| crystal | symmetry | system | functional | ΔE_sub [eV] |
|---|---|---|---|---|
| Au5Ag4In6 intermetallic | Cm | zinc atom occupying a silver lattice site (site 3 of 4), substituted fraction x = 1/12 | PBEsol | -0.5 |